Calculated properties

formula	symmetry	theory	calculated band gap [eV]
Al(C4O4)(OH)·3H2O	P-1	HSE06 hybrid DFT	4.45
NbMnRhGa	F-43m	r2SCAN meta-GGA	0.00
ScTiV2O6	R3	HSE06 hybrid DFT	1.43
La4CoO8	Cmmm	r2SCAN+U	1.22
C15H13ClN2O2S	P-1	HSE06 hybrid DFT	3.06
InNF	C2/m	HSE06 hybrid DFT	2.22
KAgMnI4	I-4	r2SCAN+U+rVV10	2.99
magnesium sulphate (MgSO4)	F-43m	HSE06 hybrid DFT	7.06